hydroxylated α-quartz SiO2(10-10) with 7.6 vicinal silanols nm⁻², etch step (*O)2SiF2 + Cl2(g) → (*O)SiClF2 + *OCl (Cl2 breaking the Si-O back bond; once the site has reacted with 1 HF), cell area 1.31 nm² | r²SCAN+rVV10 (remark: so low a frequency is only rough) | lower bound on the magnitude of the TS imaginary frequency 110 cm⁻¹